Computed values

an adlayer of atomic C on Ir(100), 1.19 nm² cell
functional: optB88-vdW//rev-vdW-DF2
remark: the surface itself rearranges; lies above a mixture of thinner and denser layers in rev-vdW-DF2; may be far too high, as forms that rebuild the surface were set aside
average formation energy per adsorbed species at 13.4 per square nanometre, relative to CH₄ and H₂ in the gas phase: 1.85 eV